Calculations on neutral v_N in HfTi7N8 (space group Fm-3m, No. 225) (N-rich) with r²SCAN yield an energy of formation of 2.91 eV.